DFT results

B3LYP predicts that CaMgSe2 [P4/mmm] ((100) in-plane biaxial strain of -1%) has a calculated minimum direct energy gap of 2.684 eV. HSE06 hybrid DFT predicts that Cs2Pb2I3Cl2Br [Amm2] has a calculated band gap of 2.2 eV.